{"formula": "triclinic ordered P2Se0.5S0.5", "sg": "P-1", "xc": "rVV10", "remark": "without LO-TO splitting", "highest Γ-point phonon frequency [1/cm]": 483}
{"formula": "cubic intermetallic HfNbAl4", "sg": "F-43m", "xc": "PET-MAD-S 1.6 (machine-learned potential)", "remark": "without LO-TO splitting", "highest Γ-point phonon frequency [1/cm]": 539}
{"formula": "rhombohedral ordered Mg0.4Zn0.6S0.4Te0.6", "sg": "R3m", "xc": "PET-OMat-S (machine-learned potential)", "Hill-averaged shear modulus GH [GPa]": 12.02, "E_VRH [GPa]": 33.02, "elastic stiffness constant C11 [GPa]": 72.35, "elastic stiffness constant C12 [GPa]": 31.14, "elastic stiffness constant C13 [GPa]": 25.61, "elastic stiffness constant C33 [GPa]": 82.84}
{"formula": "monoclinic Ge7C", "sg": "Cm", "xc": "DFT-LDA", "heat of formation [eV per atom]": 0.3}